Simulation summary

compound & space group & system & method & remark & result \\
\hline
β-trisilicon tetranitride & - & N$_{Si}$, charge -2, spin 1/2, about C1 symmetry & HSE06 & - & net spin on all the N atoms 0.93 electrons; net spin on all the Si atoms 0.07 electrons \\
Si2N2O & Cmc21 & N on O's site, charge +1, spin 1, about Cs symmetry & DD-PBE0 on HSE06 geometries & HSE06, which gave the structure, may spread the hole too far & net spin on all the N atoms 2.00 electrons; net spin on all the O atoms 0.02 electrons; net spin on all the Si atoms -0.02 electrons \\